{"compound": "double perovskite CaSr2TeO6", "method": "r²SCAN+rVV10", "crystallographic density D_x [g cm⁻³]": 5.28, "decomposition energy ΔE_d (compound minus competing phases) [meV per atom]": -39, "cohesive energy per atom [eV per atom]": 5.26}
{"compound": "erlichmanite (OsS2)", "expt.": "density 9.47 g/cm³ (cubic), cohesive energy 5.19 eV per atom", "method": "r²SCAN+rVV10", "crystallographic density D_x [g cm⁻³]": 9.49, "decomposition energy ΔE_d (compound minus competing phases) [meV per atom]": -528, "cohesive energy per atom [eV per atom]": 5.44}